DFT results

Crystal & Symmetry & System & Method & Remark & Result \\
\hline
β-Ga2O3 & C2/m & beryllium-for-gallium substitution (Be_Ga), charge +1, spin 1, on the Ga site with 4 O at a mean 1.84 Å, about C1 symmetry, nucleus: Ga with 4 O at 1.81 to 1.93 Å, 3.37 Å from the atom with the most spin & HSE & a lower, rearranged state exists & ⁶⁹Ga quadrupolar coupling constant CQ 30.9 MHz; EFG asymmetry parameter η 0.89; Voronoi spin population of the atom -0.007 electrons; integrated s spin density inside the atomic PAW sphere -0.004 electrons; l = 1 component of the spin population in the atom's PAW sphere -0.009 electrons; d-projected spin magnetization within the atom's PAW sphere 0.003 electrons \\
GaN & - & arsenic-magnesium pair (As_N–Mg_Ga), charge 0, spin 1/2, about C3v symmetry, nucleus: Ga with 4 N at 1.91 to 1.96 Å, 3.7 Å from the atom with the most spin, mean of 6 alike & PBEsol on HSE06 geometries & - & ⁶⁹Ga quadrupolar coupling constant CQ -11.2 MHz; Voronoi spin population of the atom 0.000 electrons \\